First-principles data

- Mn2CoZn [P4mm]: PET-OMat-S (machine-learned potential) lowest zone-centre optic mode frequency (negative when imaginary) 160.2 cm-1